## As2C2NbV3 [P3m1]
DFT (r2SCAN) results
width of the photon-energy range with hyperbolic dispersion: 0.00 eV
mean interband ε″ (800–2500 nm): 41

## AgPtSr3 [Cmmm]
DFT (r2SCAN) results
width of the photon-energy range with hyperbolic dispersion: 0.00 eV
mean interband ε″ (800–2500 nm): 30

## 1T-NiTe2 [P-3m1]
r2SCAN+rVV10 results
width of the photon-energy range with hyperbolic dispersion: 0.00 eV
mean interband ε″ (800–2500 nm): 42

## Y2Rh3ZnGa4 [P-4m2]
DFT (r2SCAN) results
width of the photon-energy range with hyperbolic dispersion: 0.00 eV
mean interband ε″ (800–2500 nm): 41

## In2IrLa2Pd3 [P3m1]
DFT (r2SCAN) results
width of the photon-energy range with hyperbolic dispersion: 0.00 eV
mean interband ε″ (800–2500 nm): 39

## Au2GaGeLi2 [P-6m2]
DFT (r2SCAN) results
width of the photon-energy range with hyperbolic dispersion: 0.00 eV
mean interband ε″ (800–2500 nm): 29

## BiLaPt10 [Pmmm]
DFT (r2SCAN) results
width of the photon-energy range with hyperbolic dispersion: 0.00 eV
mean interband ε″ (800–2500 nm): 53

## Ca4Rh [Cmce]
r2SCAN+rVV10 results
width of the photon-energy range with hyperbolic dispersion: 0.00 eV
mean interband ε″ (800–2500 nm): 31

## Al3Pd4Sc2 [Cmce]
DFT (r2SCAN) results
width of the photon-energy range with hyperbolic dispersion: 0.00 eV
mean interband ε″ (800–2500 nm): 40

## La2Ni2Zn [C2/c]
DFT (r2SCAN) results
width of the photon-energy range with hyperbolic dispersion: 0.00 eV
mean interband ε″ (800–2500 nm): 47

## AlPdPt [Pnma]
DFT (r2SCAN) results
width of the photon-energy range with hyperbolic dispersion: 0.00 eV
mean interband ε″ (800–2500 nm): 36

## CaLaPt [Amm2]
DFT (r2SCAN) results
width of the photon-energy range with hyperbolic dispersion: 0.00 eV
mean interband ε″ (800–2500 nm): 26

## AlGaLa2Pt4 [P-3m1]
DFT (r2SCAN) results
width of the photon-energy range with hyperbolic dispersion: 0.00 eV
mean interband ε″ (800–2500 nm): 37

## As3BaCu4 [P4/mmm]
DFT (r2SCAN) results
width of the photon-energy range with hyperbolic dispersion: 0.00 eV
mean interband ε″ (800–2500 nm): 19

## Nb3Ta13 [Amm2]
DFT (r2SCAN) results
width of the photon-energy range with hyperbolic dispersion: 0.00 eV
mean interband ε″ (800–2500 nm): 8.5

## Mo4Ta4W3 [C2/m]
DFT (r2SCAN) results
width of the photon-energy range with hyperbolic dispersion: 0.00 eV
mean interband ε″ (800–2500 nm): 47

## AuNb4Ta4 [I4/mmm]
DFT (r2SCAN) results
width of the photon-energy range with hyperbolic dispersion: 0.00 eV
mean interband ε″ (800–2500 nm): 56

## Au5PdSr6 [Cmmm]
DFT (r2SCAN) results
width of the photon-energy range with hyperbolic dispersion: 0.00 eV
mean interband ε″ (800–2500 nm): 4.4

## Ga9Sc2Ti [P4/mmm]
DFT (r2SCAN) results
width of the photon-energy range with hyperbolic dispersion: 0.00 eV
mean interband ε″ (800–2500 nm): 32

## IrMg2Si2 [P4/mbm]
DFT (r2SCAN) results
width of the photon-energy range with hyperbolic dispersion: 0.00 eV
mean interband ε″ (800–2500 nm): 8.5

## Cd3Cs2F12Y [R-3m]
DFT (r2SCAN) results
width of the photon-energy range with hyperbolic dispersion: 0.57 eV
mean interband ε″ (800–2500 nm): 0.70

## CaPdSn [Pnma]
DFT (r2SCAN) results
width of the photon-energy range with hyperbolic dispersion: 0.00 eV
mean interband ε″ (800–2500 nm): 33

## Pt5RhZn6 [P2/m]
DFT (r2SCAN) results
width of the photon-energy range with hyperbolic dispersion: 0.00 eV
mean interband ε″ (800–2500 nm): 17

## Pt2Si2Y [P4/nmm]
DFT (r2SCAN) results
width of the photon-energy range with hyperbolic dispersion: 0.00 eV
mean interband ε″ (800–2500 nm): 22